Calculated properties

Q: What does r²SCAN molecular dynamics give for the recoil ejection of Al from the surface of clean AlN(101̄0) surface (one trajectory, Al atom with 3 Al-N bonds to the surface, 0.21 Å down from the highest atom, given 15.51 eV at 25° from the outward surface normal, random unshadowed azimuth, cell area 0.93 nm², T = 0 K)?
A: The aluminum height increase Δh at 6.11 fs is 0.57 Å, the aluminum height increase Δh at 11.86 fs is 1.06 Å, the aluminum height increase Δh at 18.24 fs is 1.55 Å, the aluminum height increase Δh at 25.38 fs is 2.02 Å, the aluminum height increase Δh at 34.5 fs is 2.56 Å and the aluminum height increase Δh at 43.03 fs is 3.00 Å.